According to r2SCAN with HSE06 band edges, the As interstitial (As_i) in zincblende CdS (remark: a lower state may be missing; a charge may not be stable) has a (2+/+) CTL above the VBM of 0.77 eV and a (2+/+) CTL below the CBM of 1.34 eV. At the DFT-r2SCAN level, an In atom (bonded to 6 O; to 5 O without the defect; 2.34 Å from the defect) at interstitial H (charge -1; as a hydroxyl; nearest metals In at 2.3 Å, Zn at 2.4 Å, In at 2.5 Å, Zn at 2.5 Å and In at 2.7 Å) in amorphous In-Ga-Zn oxide (In:Ga:Zn = 4:1:1) (remark: such values missed their lab check, which had only other elements; a learned potential made the glass; it may ionize in a larger cell; metals trap two of the electrons, and in HSE06 such forms are almost never as stable as charge +1; the sign means little, as η is near 1) shows a ¹¹⁵In NQCC (C_Q) of -245 MHz and an EFG tensor asymmetry of 0.98. According to rev-vdW-DF2, dissociation of adsorbed C2H6 into 2 adsorbed CH3 on the Al/Sc-terminated Al3Sc(111) surface has a d(C–C) at the saddle point for the bond being cleaved of 2.34 Å, a transition-state imaginary-mode wavenumber with immobile slab atoms, sign dropped of 652 1/cm, a Bader charge on the adsorbate in the transition state (net) of -0.45 e and a ZPVE correction to the forward barrier height of -0.17 eV. At the r2SCAN+rVV10 level, Se_ads on free-standing monolayer puckered SnSe (remark: one charge is never the lowest in HSE06 (negative U); such values missed their lab check) shows a (0/-) CTL above the VBM of 0.94 eV, a (0/-) CTL below the CBM of 0.44 eV, a (0/-1) charge transition level relative to the vacuum level of -3.71 eV, a (-/2-) CTL above the VBM of 0.95 eV, a (-/2-) CTL below the CBM of 0.44 eV and a (-1/-2) charge transition level relative to the vacuum level of -3.70 eV.